Computed values

| compound | case | method | remark | result |
|---|---|---|---|---|
| methylated a-SiO₂ (SiOCH model) with 2.8 Si-CH₃ and 1.4 OH per nm² | reaction O-H* + TiI4 → O-TiI3* + HI, 1.45 nm² surface unit cell, gas-phase pressure of 10 Pa | transition-state theory on ωB97M-V//r2SCAN+rVV10 | r2SCAN+rVV10 missed its lab check on sticking probabilities; one patch of a glass that a learned potential made; the slab may have a lower form | Arrhenius activation energy of the reaction from the adsorbed state (250 °C) 0.44 eV; log10 of the rate constant of the reaction from the adsorbed state in s⁻¹ (250 °C) 8.0; log10 of the reverse rate constant in s⁻¹ (250 °C) 4.1; log10 of the reaction probability per collision (250 °C) -3.7 |
| aqueous cleavage of the Si-N bond of SiCl(OH)2-NHSiH3 (a cluster model of nitride with leftover Cl) by HF with H3O⁺ | 3 extra explicit H2O, [preassociated etchant] = 1 M, associative mechanism | ωB97M-V/C-PCM//B3LYP-D4 | this method missed its lab check; ωB97M-V's Si-N barriers are far below those from measured etch rates | Gibbs energy barrier at 25 °C (largest rise from the reactants or any minimum reached first) 38.1 kJ/mol; log10 of the Eyring rate per bond in s⁻¹ (25 °C, 1 mol/L of preassociated etchant) 6.1 |
| bare Ru(0001) | HfI4 adsorbed on a full inhibitor layer of acetic acid (bound by AcOH → C2H3O2* + ½ H2; 7.6 per nm²), 1.57 nm² cell | rev-vdW-DF2//r2SCAN+rVV10 | not checked against measurements | molecular adsorption energy (negative if bound) -0.42 eV |
| CoSi₂(111) (bare, Si-Co-Si termination) | surface Si atom (bonded to 3 Co and 2 Si, and to Cl of the adsorbate; level with the adsorbate-free surface's top heavy atom) beside reacted InCl3 (split into Cl2In (on Co and Si) and Cl (on Co and Si)), adsorbed at an areal density of 0.91/nm² | r2SCAN+rVV10 | other products may be lower | shortest bond length Si-Co 2.25 Å; longest bond length Si-Co 2.28 Å; shortest bond length Si-Si 2.53 Å; longest bond length Si-Si 2.55 Å; bond length Si-Cl (to the adsorbate) 2.21 Å |
| amorphous InGaZnO₄ | Ga atom (bonded to 5 O; 3.67 Å from the defect) at an O vacancy (charge 0; the missing O was bonded to 2 Ga and 1 Zn; nearest metals Ga at 1.6 Å, Zn at 1.6 Å, Ga at 1.7 Å, Zn at 3.1 Å and In at 3.3 Å) | r²SCAN | not checked against measurements; a learned potential made the glass; with the core hole its sign may differ | initial-state Ga 1s binding-energy shift (relative to its element's mean in the defect-free film) 0.43 eV; initial-state Ga 1s binding-energy shift (relative to the same atom without the defect) 0.03 eV |
| solid Mg(thd)2(en) | molecular crystal, P1̄, Z = 4 (primitive cell), ordered model of the disordered structure | r2SCAN+rVV10//rev-vdW-DF2 | the same calculation in rev-vdW-DF2 missed its lab check on differences between like compounds | static sublimation energy (no vibrations) 164.4 kJ/mol; sublimation enthalpy at 298 K (estimated as the static energy minus 2RT) 159.4 kJ/mol |
| (11-21) twin boundary in WC-type WC | - | LAK + Landauer transport | the same calculation in r2SCAN missed its lab check on pure metals' clean boundaries | specific resistance 5.41 fΩ m²; mean electron reflection probability 53.0 %; Landauer conductance per area 0.09793 ×10¹⁵ S/m² |
| SiF(a) + H(a) → HF(a) + Si(a) on Rh(211) | - | harmonic transition-state theory on rev-vdW-DF2 | this method missed its lab check on barriers | log10 of the forward rate constant in s⁻¹ (200 °C, per site at unit coverages) -7.0; log10 of the forward rate constant in s⁻¹ (300 °C, per site at unit coverages) -3.5; log10 of the forward rate constant in s⁻¹ (400 °C, per site at unit coverages) -1.0; log10 of the backward rate constant in s⁻¹ (300 °C, per site at unit coverages) 10.3 |
| theta-phase CuAl₂, (101)[010] symmetric tilt GB, S on Cu site | 1 solute atom per 0.92 nm² | r²SCAN | not checked against measurements; a lower structure of the clean boundary exists; the solute relaxes over 1 Å off that site | segregation energy from a substitutional site in bulk CuAl2 (negative if bound) (most stable site) -0.55 eV |
| aqueous reaction between the OH⁻ anion and SiCl₂(OH)-Cl that breaks the Si–Cl bond | extra explicit waters: 3, etchant: 1 M, mechanism: associative | DLPNO-CCSD(T)/CBS//B3LYP-D4 plus ωB97M-V/SMD solvation | this method missed its lab check | Gibbs energy of the reactant complex relative to the separated reactants (25 °C) -57.1 kJ/mol; Gibbs energy of the first transition state relative to the separated reactants (Si-O forms, 25 °C) 11.2 kJ/mol; Gibbs energy of the intermediate relative to the separated reactants (adduct, 25 °C) 10.6 kJ/mol; Gibbs energy of the second transition state relative to the separated reactants (Si-Cl breaks and 3 H transfers, 25 °C) 21.6 kJ/mol; Gibbs energy of the product complex relative to the separated reactants (25 °C) -133.5 kJ/mol |
| bare monoclinic HfO2(-111) | ordered monolayer of the carboxylic acid C13H26O2 (R-COOH → RCOO* + H*, R = dodecyl, H* on a surface anion), 4.58 molecules per nm², 2 per cell | BEEF-vdW on rev-vdW-DF2 geometries | not checked against measurements | reaction energy per molecule (from the uncoated surface and the gas, negative if favourable) -2.21 eV |
| bare Ru(0001) versus methylated amorphous SiO2 (a model of SiOCH), with 2.8 Si-CH3 and 1.4 OH per nm² | initial uptake of dicarbonyl(cyclopentadienyl)(ethyl)ruthenium after the inhibitor bis(dimethylamino)dimethylsilane (100 Pa; a full layer wherever it stays), precursor at 10 Pa | transition-state theory on r2SCAN+rVV10 (no better than guessing on published processes) | this method missed its lab check on sticking probabilities; first steps on ideal surfaces, not a film's selectivity; one patch of a glass that a learned potential made; the slab may have a lower form; this approach missed its lab check on selectivity; uptake on Ru(0001) may be too high | log10 of the uptake rate on Ru(0001) over that on SiOCH (150 °C) 12.6; log10 of the uptake rate on Ru(0001) over that on SiOCH (250 °C) 9.0; log10 of the uptake rate on Ru(0001) over that on SiOCH (350 °C) 6.7 |